First-principles data

compound, symmetry, system, functional, remark, result, observed
Mo₃Se₄Te₂, P3m1, pressure: 3 GPa, HSE06+D3, -, cell volume per atom 20.9 Å3/atom, -
ordered LiSn₀.₅Ge₀.₅O₂, Cm, -, SCAN+rVV10, -, theoretical VBM–CBM gap 3.14 eV, -
Rh4Pt6NiRu, P-1, on the lattice of Rh4Co6NiRu, r²SCAN, -, D(E) averaged from about 0.4 eV below to about 0.4 eV above E_F 1.180 states/eV per atom, -
La3Pd2, I4/mmm, -, SevenNet-l3i5 (machine-learned potential), doubtful: it relaxed to a cell whose proportions differ from the given one's by over 8%, formation energy from the elements -0.63 eV per atom, -
RhAgF6, R-3, -, HSE06, -, net spin moment 0.25 μB per atom, -
SnSb₃, R3̄m, -, SCAN+rVV10, -, formation energy from the elements 0.00 eV per atom, -
C₄H₉Cl₂F₃O₃PTeSb, P2₁/c, -, r2SCAN+D3(BJ), -, softest optical mode frequency at q = 0 (negative if unstable) 31.45 cm^-1, -
Ni₃Co₄Ir, P3m1, -, PET-OMat-S (machine-learned potential), -, bulk modulus B_0 212 GPa, -
BeSe, P63/mmc, -, GGA-PBEsol, -, theoretical VBM–CBM gap 0.45 eV, BeSe (F-43m): band gap 4.0 eV
GaRh₂YGe, P4/nmm, fixed YRh₂GaSi cell, GGA-PBEsol, -, ⟨d_NN⟩ 2.536 Å; ⟨d⟩ from the Ge site to its 5 NNs 2.408 Å, -
Co3AgAl4, Im-3m, -, MACE-MPA-0 (machine-learned potential), -, longitudinal wave velocity of the polycrystalline aggregate 6.523 km s⁻¹; polycrystalline transverse sound velocity 3.577 km s⁻¹; Debye temperature from elastic wave velocities 508.0 K, -
vanadium carbide, Cmcm, -, GGA-PBEsol, -, a 2.981 Å; lattice constant b 7.556 Å; c lattice constant 2.916 Å; theoretical density 6.366 g/cm³; ⟨d_NN⟩ 1.986 Å; closest interatomic contact involving vanadium 2.147 Å, VC (Fm-3m): density 5700 kg/m³